With PBEsol ΔSCF on r2SCAN geometries, we obtain for the antimony–oxygen complex (Sb_Ge–O_i) in Ge (at the measured lattice, charge +1, atom: Sb with 4 Ge at 2.58 to 2.63 Å and 1 O at 2.89 Å, part of the defect) (remark: such values missed their lab check, which had only other elements; one k-point can split like atoms by about 0.3 eV) a core-level Sb 3d binding-energy shift (relative to Sb on Ge's site at charge +1) of -0.13 eV. With r2SCAN ΔSCF, we obtain for the antimony–tin complex (Sb_Si–Sn_Ge) in zinc-blende Si0.5Ge0.5 in F-43m (an ordered alloy, charge +1, atom: Sb with 3 Ge at 2.60 Å and 1 Sn at 2.75 Å, part of the defect) (remark: such values missed their lab check, which had only other elements; one k-point can split like atoms by about 0.3 eV) a core-level Sb 3d binding-energy shift (relative to Sb on Si's site at charge +1) of -0.11 eV, an initial-state part of the Sb 3d shift (relative to Sb on Si's site at charge +1) of -0.11 eV and a final-state (screening) part of the Sb 3d shift (relative to Sb on Si's site at charge +1) of 0.00 eV.